crystal, symmetry, case, functional, volume per atom [Å³/atom]
hexagonal Y₂Cu₂Te, P6̄m2, -, PET-OMat-S (machine-learned potential), 23.3
triclinic CsRbHOCl, P1, +0.75% biaxial strain in the (001) plane, hybrid DFT (HSE06), 29.3